Calculated properties

- TlCl (thallium(I) chloride) (space group Fm-3m, No. 225): RS-DDH theoretical widest gap near the Fermi level 3.701 eV, theoretical gap between filled and empty levels 3.701 eV [measured: TlCl (CsCl structure, Pm-3m): band gap = 3.25 eV (4.2 K, indirect, X6+ to R6-)]
- VNi2Al (space group P4/mmm, No. 123): r²SCAN+rVV10 density of states within about 0.4 eV of the Fermi level 0.857 states/eV per atom
- Rb2PdO2 (space group Cmc21, No. 36): SevenNet-0 (machine-learned potential) (remark: without LO-TO splitting) top optical phonon 446 cm⁻¹
- YAsO (space group Cm, No. 8): HSE06 density of states within about 0.4 eV of the Fermi level 0.107 states/eV per atom